Calculated properties

barium zinc antimonide (BaZn2Sb2) in No. 62; r2SCAN+rVV10; elastic shear modulus 25 GPa; Young's modulus of elasticity 64 GPa
Na2Y14RhO14I14Br5 in P-1; DFT-r2SCAN; theoretical band-gap energy 1.2 eV
yttrium vanadium sulfide (YV6S8) in No. 10, helium at an interstitial site (He_i); DFT-r2SCAN; binding energy of an extra helium atom to the host lattice -0.41 eV; V(host + one He atom) − V(host) 4.1 Å3; change in total magnetization of the cell upon insertion of one He atom 0.00 μB
ZnPd3F8 in Cmmm; r2SCAN+rVV10; average volume per atom 13 Å^3/atom
Sr3Al2O5F2 in No. 139; DFT-HSE06; E_form -3.3 eV atom⁻¹
Cu16Be7SnGe8Te32 in P-4; HSEsol; net spin moment 0.0 μ_B/atom
Pb2TeO6 in No. 149; DFT-r2SCAN; average volume per atom 15 Å^3/atom
lithium aluminum antimonide (Li3AlSb2) in No. 64, hydrogen at an interstitial site (H_i); r2SCAN+rVV10, against HSE06's band edges; donor CTL below the CB minimum 0.81 eV; acceptor ionization energy 0.55 eV; energy separation between the deepest defect level and the nearest band edge 0.55 eV; formation energy of interstitial H⁺ with the Fermi level at the valence band maximum 1.21 eV
W3ReC4 in P-6m2; DFT-r2SCAN; theoretical band-gap energy 0.0 eV
sodium tungsten nitride (Na6WN4) in No. 186; r2SCANh; theoretical band-gap energy 2.7 eV
chalcopyrite beryllium silicon nitride, neutral missing nitrogen atom (v_N), N-rich; DFT-r2SCAN; E_f 6.3 eV
dibarium silicide in No. 225; DFT-HSE06; theoretical band-gap energy 0.4 eV
titanium disulfide in No. 164, (10-11) facet; DFT-r2SCAN; surface energy γ 0.5 J m⁻²
Cu7GaAl6O14 in R-3; DFT-r2SCAN; elastic shear modulus 85 GPa; Young's modulus of elasticity 220 GPa
BiSeI in Pnma; rev-vdW-DF2; net spin moment 0.0 μ_B/atom
Ga32As8P23N in P-42m, (110) surface; DFT-r2SCAN; surface energy γ 0.8 J m⁻²